Calculated properties

Compound	Symmetry	Case	Theory	Remark	Classical barrier to electron trapping by the defect in charge state -2, from configuration-coordinate curves [eV]	Marcus barrier for electron capture in charge state -2 [eV]
monoclinic HfO2	P21/c	Au on Hf's site, net spin 1 μB at charge -2 and 0 μB at charge -3	HISS	it has rearranged away from the named sites; the carrier changes its orbital on the way; one vibration describes it poorly; such barriers missed their lab check, and real ones can be far lower	0.18	0.00